First-principles data

Q: What does r2SCAN+rVV10 give for IrGa2Al6 in P-62m?
A: The E_form is -0.27 eV atom⁻¹.

Task: estimate the SevenNet-0 (machine-learned potential) result for Ni6Rh2Mn in C2/m, #12.
Answer: E_form 0.01 eV atom⁻¹

Task: estimate the r2SCAN+rVV10 result for Pd2La3O7 in I4/mmm, #139.
Answer: E_form -2.42 eV atom⁻¹

Task: estimate the PBEsol result for In2SbAl2P5 in I-4m2, #119.
Answer: E_form -0.14 eV atom⁻¹

Task: estimate the OFR2 result for Ga2Co4VMg in P4/mmm, #123 (remark: doubtful: it includes the strain energy of another functional's geometry).
Answer: E_form -0.26 eV atom⁻¹

Q: What does r²SCAN give for MoTa3C4 in R-3m, #166?
A: The E_form is -0.53 eV atom⁻¹.

Task: estimate the HSE06 result for PbZr3C in Cmcm, #63 (remark: doubtful: it includes the strain energy of another functional's geometry).
Answer: E_form -0.71 eV atom⁻¹

Q: What does SevenNet-0+D3(BJ) (machine-learned potential) give for C26H16S2 in P21/c, #14?
A: The E_form is -0.05 eV atom⁻¹.